1. TaWCo<sub>6</sub> [P4/mmm]: GGA-PBEsol elastic tensor component C<sub>33</sub> 450.8 GPa, elastic tensor component C<sub>44</sub> 201.0 GPa, ν (Hill average) 0.262, longitudinal acoustic velocity (polycrystalline average) 6.234 km s⁻¹, polycrystalline shear wave velocity 3.542 km s⁻¹, Debye temperature derived from elastic moduli 521.4 K
2. YPd2Al3 [P6/mmm]: HISS elastic tensor component C<sub>33</sub> 268.9 GPa, elastic tensor component C<sub>44</sub> 77.94 GPa, ν (Hill average) 0.246, longitudinal acoustic velocity (polycrystalline average) 6.062 km s⁻¹, polycrystalline shear wave velocity 3.520 km s⁻¹, Debye temperature derived from elastic moduli 448.6 K
3. PtHgF6 [R-3, #148]: GGA-PBEsol elastic tensor component C<sub>33</sub> 51.99 GPa, elastic tensor component C<sub>44</sub> 20.34 GPa, ν (Hill average) 0.333, longitudinal acoustic velocity (polycrystalline average) 2.408 km s⁻¹, polycrystalline shear wave velocity 1.206 km s⁻¹, Debye temperature derived from elastic moduli 165.8 K
4. KLuO2 [P63/mmc]: PBE0 elastic tensor component C<sub>33</sub> 165.1 GPa, elastic tensor component C<sub>44</sub> 32.80 GPa, ν (Hill average) 0.249, longitudinal acoustic velocity (polycrystalline average) 5.001 km s⁻¹, polycrystalline shear wave velocity 2.891 km s⁻¹, Debye temperature derived from elastic moduli 384.4 K
5. Al<sub>4</sub>N<sub>3</sub>P [P3m1]: GGA-PBEsol elastic tensor component C<sub>33</sub> 275.2 GPa, elastic tensor component C<sub>44</sub> 63.26 GPa, ν (Hill average) 0.294, empirically predicted hardness H<sub>V</sub> 10.85 GPa, longitudinal acoustic velocity (polycrystalline average) 9.051 km s⁻¹, polycrystalline shear wave velocity 4.886 km s⁻¹
6. AlNb<sub>2</sub>W<sub>3</sub> [P4/mmm]: HISS elastic tensor component C<sub>33</sub> 461.5 GPa, elastic tensor component C<sub>44</sub> 65.24 GPa, ν (Hill average) 0.335, longitudinal acoustic velocity (polycrystalline average) 5.320 km s⁻¹, polycrystalline shear wave velocity 2.652 km s⁻¹, Debye temperature derived from elastic moduli 349.8 K
7. Sr3TiSn2O9 [P-3m1]: HSE06 hybrid DFT elastic tensor component C<sub>33</sub> 308.2 GPa, elastic tensor component C<sub>44</sub> 108.6 GPa, maximum phonon frequency at Γ (simulation cell) 843.4 cm^-1, ν (Hill average) 0.252, longitudinal acoustic velocity (polycrystalline average) 7.258 km s⁻¹, polycrystalline shear wave velocity 4.179 km s⁻¹
8. YFe<sub>2</sub>Si<sub>2</sub> [I4/mmm]: r2SCAN meta-GGA elastic tensor component C<sub>33</sub> 224.2 GPa, elastic tensor component C<sub>44</sub> 94.05 GPa, ν (Hill average) 0.241, longitudinal acoustic velocity (polycrystalline average) 6.886 km s⁻¹, polycrystalline shear wave velocity 4.021 km s⁻¹, Debye temperature derived from elastic moduli 541.4 K